{"formula": "polar orthorhombic ZrO2 (space group 29) with cation-site Ga at 6.25% and compensating O vacancies on 1.56% of the O sublattice", "case": "one Zr30Ga2O63 quasi-random supercell as a single-domain (111) film, equibiaxial strain of +1%, Voigt axes set with 1 on the long axis and 3 on the polarization vector counted from the fluorite structure", "xc": "DFT-LDA", "remark": "not checked against measurements", "elastic stiffness coefficient c44 (Voigt notation) [GPa]": 68, "elastic stiffness coefficient c55 (Voigt notation) [GPa]": 60, "elastic stiffness coefficient c66 (Voigt notation) [GPa]": 100}
{"formula": "Pca21 La:ZrO2 (6.25% La on the cation sublattice, 1.56% compensating V_O on the O sublattice, dopants filling adjacent (001) cation planes in sequence)", "case": "0 GPa, relaxed Zr30La2O63 supercell, single domain, 1-axis on the long axis, 3-axis on the polarization vector as defined from cubic fluorite", "xc": "DFT-LDA", "remark": "not checked against measurements", "elastic stiffness coefficient c44 (Voigt notation) [GPa]": 78, "elastic stiffness coefficient c55 (Voigt notation) [GPa]": 83, "elastic stiffness coefficient c66 (Voigt notation) [GPa]": 113}
{"formula": "polar orthorhombic ZrO2 (space group Pca2₁)", "case": "(111) film, +2% biaxial strain, single domain, axis 1 = long axis, axis 3 ∥ P (fluorite reference)", "xc": "GGA-PBEsol", "remark": "not checked against measurements", "elastic stiffness coefficient c44 (Voigt notation) [GPa]": 76, "elastic stiffness coefficient c55 (Voigt notation) [GPa]": 65, "elastic stiffness coefficient c66 (Voigt notation) [GPa]": 103}
{"formula": "polar orthorhombic Hf0.5Zr0.5O2 (space group Pca2₁)", "case": "one Hf16Zr16O64 quasi-random supercell as a single-domain (111) film, equibiaxial strain of +3%, Voigt axes set with 1 on the long axis and 3 on the polarization vector counted from the fluorite structure", "xc": "GGA-PBEsol", "remark": "not checked against measurements", "elastic stiffness coefficient c44 (Voigt notation) [GPa]": 74, "elastic stiffness coefficient c55 (Voigt notation) [GPa]": 46, "elastic stiffness coefficient c66 (Voigt notation) [GPa]": 93}
{"formula": "Pca2₁ Hf0.5Zr0.5O2 with Y on 12.5% and Ta on 12.5% of the cation sites", "case": "σ = 0, Hf12Zr12Y4Ta4O64 SQS (one configuration), monodomain, direction 1 = longest axis, direction 3 = +P defined from the fluorite structure", "xc": "r²SCAN", "remark": "not checked against measurements", "elastic stiffness coefficient c44 (Voigt notation) [GPa]": 86, "elastic stiffness coefficient c55 (Voigt notation) [GPa]": 78, "elastic stiffness coefficient c66 (Voigt notation) [GPa]": 119}
{"formula": "Pca2₁ ZrO2 with Lu on 3.12% and Ta on 3.12% of the cation sites", "case": "σ = 0, Zr30LuTaO64 SQS (one configuration), monodomain, direction 1 = longest axis, direction 3 = +P defined from the fluorite structure", "xc": "HSE", "remark": "not checked against measurements", "elastic stiffness coefficient c44 (Voigt notation) [GPa]": 89, "elastic stiffness coefficient c55 (Voigt notation) [GPa]": 82, "elastic stiffness coefficient c66 (Voigt notation) [GPa]": 121}
{"formula": "polar orthorhombic (Pca21) ZrO2 with Gd on 12.5% of the cation sites, Si on 6.25% of the cation sites and compensating vacancies on 3.12% of the O sites", "case": "stress-free, one quasi-random Zr26Gd4Si2O62 cell, single domain, axis 1 the long one and 3 along the polarization as counted from fluorite", "xc": "DFT-LDA", "remark": "not checked against measurements; the polar phase is strongly distorted", "elastic stiffness coefficient c44 (Voigt notation) [GPa]": 58, "elastic stiffness coefficient c55 (Voigt notation) [GPa]": 58, "elastic stiffness coefficient c66 (Voigt notation) [GPa]": 79}
{"formula": "polar orthorhombic (Pca21) Hf0.25Zr0.75O2 with Ce on 6.25% of the cation sites", "case": "σ = 0, Zr23Hf7Ce2O64 SQS (one configuration), monodomain, direction 1 = longest axis, direction 3 = +P defined from the fluorite structure", "xc": "GGA-PBEsol", "remark": "not checked against measurements", "elastic stiffness coefficient c44 (Voigt notation) [GPa]": 81, "elastic stiffness coefficient c55 (Voigt notation) [GPa]": 81, "elastic stiffness coefficient c66 (Voigt notation) [GPa]": 117}
{"formula": "Al,Si-codoped polar orthorhombic (Pca2_1) ZrO2 with Al on 6.25% and Si on 3.12% of the cation sites and compensating vacancies on 1.56% of the O sites", "case": "σ = 0, Zr29Al2SiO63 SQS (one configuration), monodomain, direction 1 = longest axis, direction 3 = +P defined from the fluorite structure", "xc": "HSE", "remark": "not checked against measurements; the polar phase is strongly distorted", "elastic stiffness coefficient c44 (Voigt notation) [GPa]": 74, "elastic stiffness coefficient c55 (Voigt notation) [GPa]": 32, "elastic stiffness coefficient c66 (Voigt notation) [GPa]": 67}
{"formula": "polar orthorhombic Hf0.5Zr0.5O2 (space group 29) with cation-site Ca at 6.25% and compensating O vacancies on 3.12% of the O sublattice", "case": "one Hf15Zr15Ca2O62 quasi-random supercell as a single-domain (001) film, equibiaxial strain of +2%, Voigt axes set with 1 on the long axis and 3 on the polarization vector counted from the fluorite structure", "xc": "DFT-LDA", "remark": "not checked against measurements", "elastic stiffness coefficient c44 (Voigt notation) [GPa]": 79, "elastic stiffness coefficient c55 (Voigt notation) [GPa]": 69, "elastic stiffness coefficient c66 (Voigt notation) [GPa]": 96}
{"formula": "Pca2₁ ZrO2 with Y on 12.5% and W on 6.25% of the cation sites", "case": "σ = 0, Zr26Y4W2O64 SQS (one configuration), monodomain, direction 1 = longest axis, direction 3 = +P defined from the fluorite structure", "xc": "GGA-PBEsol", "remark": "not checked against measurements", "elastic stiffness coefficient c44 (Voigt notation) [GPa]": 76, "elastic stiffness coefficient c55 (Voigt notation) [GPa]": 70, "elastic stiffness coefficient c66 (Voigt notation) [GPa]": 101}